Calculated properties

Cl$_{2}$O$_{2}$U in Pnma was studied in DFT (r2SCAN), where its total (electronic + ionic) dielectric constant equals 8.9.
Free holes in Ca$_{5}$Ga$_{6}$O$_{14}$ in Cmc2$_{1}$ was studied in HSE06 + spin-orbit coupling, where its Seebeck coefficient α for a doping density of 1e+18/cm³ at 600 K equals 775 μV/K, its Seebeck coefficient α for a doping density of 1e+19/cm³ at 600 K equals 576 μV/K, its Seebeck coefficient α for a doping density of 1e+20/cm³ at 600 K equals 378 μV/K and its Seebeck coefficient α for a doping density of 1e+21/cm³ at 600 K equals 180 μV/K.
MgB4 in Pnma (at 600 K) was studied in DFT (r2SCAN), where its third- to second-order force ratio F$_{3}$/F$_{2}$ in percent at classical thermal displacements equals 18, its four-phonon percentage of the total scattering rate of heat-carrying phonons equals 15 and its percent of lattice heat conduction due to interband phonon tunneling equals 14.
Within DFT (r2SCAN), CoFe in Fd$\bar{3}$m is found to have a highest phonon frequency ω$_{max}$ of 316 cm-1, an average phonon wavenumber of 226 cm-1, a Debye temp. (from avg. phonon frequency) of 433 K, a widest gap in the phonon density of states of 0 cm-1, a vibrational energy at 0 K of 42.0 meV per atom and a constant-volume specific heat capacity at 298 K of 0.392 J g⁻¹ K⁻¹.
Free holes in BaMg$_{2}$O$_{7}$Ti$_{2}$ in Imm2 was studied in r2SCAN + spin-orbit coupling, where its Seebeck coefficient α for a doping density of 1e+18/cm³ at room temperature equals 659 μV/K, its Seebeck coefficient α for a doping density of 1e+19/cm³ at room temperature equals 461 μV/K, its Seebeck coefficient α for a doping density of 1e+20/cm³ at room temperature equals 265 μV/K and its Seebeck coefficient α for a doping density of 1e+21/cm³ at room temperature equals 85 μV/K.
Bi$_{2}$ClGdO$_{4}$ in P4/mmm (at T = 600 K) was studied in DFT (r2SCAN), where its frequency at 50% cumulative lattice thermal conductivity for 100 nm grains equals 69 cm-1 and its frequency at 90% cumulative lattice thermal conductivity for 100 nm grains equals 336 cm-1.
Within DFT (r2SCAN), N$_{3}$Sc$_{2}$Ti$_{2}$ in C2/m is found to have an unscreened plasma energy ħω_pl of 2.7 eV, a root-mean-square Fermi velocity of 0.28 ×10⁶ m/s, a N(E$_{F}$) for both spins of 0.41 per eV per atom, a dimensionless electron–phonon coupling (EPC) strength λ of 0.34, a transport e-ph coupling strength (λ$_{tr}$) of 0.37 and a phonon energy at which the cumulative transport electron-phonon coupling reaches half its total of 40 meV.
Within DFT (r2SCAN), Ho-211 (BaCuHo$_{2}$O$_{5}$) (at T = 300 K) is found to have a phonon frequency below which 50% of the heat is carried of 50 cm-1 and a phonon frequency below which 90% of the heat is carried of 141 cm-1.